First-principles data

[DFT (r2SCAN)] Mo3CAs (Cmcm), +1% biaxial strain in the (001) plane: theoretical band gap = 0.00 eV
[HISS] monoclinic Sc6GeTe3Se2 (#12), on the lattice of Y6GeTe3Se2: theoretical band gap = 0.00 eV
[OFR2] tetragonal MnFeSi2 (#123): theoretical band gap = 0.00 eV
[GW (G0W0@r²SCAN)] triclinic C10H10Cl2CdN6O2 (#2): theoretical band gap = 5.27 eV
[hybrid DFT (HSE06)] tetragonal Ti2Fe3Al (#123), +3% uniaxial strain along [001]: theoretical band gap = 0.00 eV
[hybrid DFT (HSE06)] trigonal Pb2In2S3Po2 (#164), +0.8% biaxial strain in the (0001) plane: theoretical band gap = 0.32 eV
[DFT (r2SCAN)] AuRhGeS4 (Imma), -2.25% biaxial strain in the (100) plane: theoretical band gap = 0.60 eV
[DD-r²SCANH] hexagonal CsRbNaAs (#186), at 2 GPa: theoretical band gap = 1.44 eV
[HSE06+D3(BJ)] orthorhombic PdNSe2F6 (#65): theoretical band gap = 0.00 eV
[DFT (PBEsol)] monoclinic Cu3AgCd2Si2Se4Te4 (#5), on the lattice of Cu3AgCd2Si2S4Te4: theoretical band gap = 0.34 eV
[r²SCAN-L] trigonal In5Ga3Se7S (#156), at 0.5 GPa: theoretical band gap = 0.79 eV
[rSCAN] orthorhombic TlAuS2 (#63), on the lattice of KAuS2: theoretical band gap = 0.88 eV
[SCAN] orthorhombic BiMoN3 (#40), +2% uniaxial strain along [100], other dimensions held: theoretical band gap = 0.88 eV
[DFT (LDA)] Zr6SiAs2 (P-62m): theoretical band gap = 0.00 eV
[HSE06+D3(BJ)] triclinic Te2O3F2 (#2), +1.2% uniaxial strain along [100]: theoretical band gap = 4.67 eV
[GW (G0W0@r²SCAN)] orthorhombic Cr2OSBr2 (#59): theoretical band gap = 2.11 eV